Calculated properties

Compound & Space group & Theory & Largest paramagnetic-state d-shell local moment at long times [μB] & Maximum short-time (τ = 0) d-shell moment [μB] \\
\hline
FeNi6Ge & P4/mmm & PBEsol+DMFT & 2.603 & 2.807 \\